ωB97X-D3(BJ) predicts that gaseous SnCl2(OMe2)⁻ (doublet, in loosely held pieces, anion of: dichloro(dimethyl ether)tin) has a Hirshfeld charge on Sn of -0.10 e, a Hirshfeld charge q(Cl) per atom of -0.39 e, a Hirshfeld ρ<sub>s</sub>(Sn) of 0.86 and a Hirshfeld spin population per Cl atom of 0.05.